S substituting for Ru at the Σ5 (310)[001] symmetric tilt grain boundary in RuAl with the CsCl structure (optimal segregation site, A = 0.84 nm² per solute atom) was studied in r²SCAN, where its nearest Ru neighbor distance of the S solute equals 2.28 angstrom, its nearest Al neighbor distance of the S solute equals 2.30 angstrom, its Bader charge of the S solute equals -1.03 e and its Voronoi cell volume of the S solute equals 14.2 Å^3. Within r²SCAN, S at the coherent interface of Ir(111) with Ru(0001) (most stable site, one solute atom per 0.77 nm², matched at 1:1 surface cells, rotated by 0°, Ru strained by 0.5% and 0.5%) (remark: an idealized interface, with no sites tried inside the Ru) is found to have a nearest Ru neighbor distance of the S solute of 2.27 angstrom, a nearest Ir neighbor distance of the S solute of 2.81 angstrom, a Bader charge of the S solute of -0.32 e and a Voronoi cell volume of the S solute of 14.3 Å^3.